Computed values

Calculations on magnesite (magnesium carbonate) (biaxially strained by +1.5% in the (0001) plane) with GLLB-SC yield a reciprocal of the direction-averaged inverse hole effective mass of 3.430 m0.

Calculations on rhombohedral LaAuO2 (R-3m) with SevenNet-l3i5 (machine-learned potential) yield an atomic volume of 19.8 A^3/atom.

Calculations on tetragonal SrLa2Te2F4 (I4/mmm) (same cell size and shape as SrLa2Se2F4) with EV93 (remark: doubtful) yield a mean electronic dielectric constant ε∞ of 6.637 and a directionally averaged long-wavelength refractive index of 2.576.

With HSE06 hybrid DFT, we obtain for orthorhombic Li2Cu3Ni3 (Fmmm) an atomic volume of 11.3 A^3/atom.

With DFT (PBEsol), we obtain for tetragonal MgB2SiN4 (I-42m) a bulk modulus of 262 GPa.

With rev-vdW-DF2, we obtain for monoclinic La4PAsSb2 (P2/m) (+1% [001] uniaxial strain, lateral dimensions fixed) a theoretical band gap of 0.00 eV.

Calculations on monoclinic BaCaMg2 (C2/m) with HSE06 hybrid DFT yield a theoretical band gap of 0.00 eV.

With DFT (PBEsol), we obtain for HfZr5In3N3 (Cm) a theoretical band gap of 0.00 eV.